crystal & symmetry & functional & remark & mixing energy relative to InGaSSe and InGaSTe in the P-6m2 structure [meV per atom] \\
\hline
In2Ga2S2TeSe & P31m & PBE+D3(BJ) & - & 0.732 \\
In6Ga6S6TeSe5 & P31m & HSE & doubtful: it includes the strain energy of another functional's geometry & -0.822 \\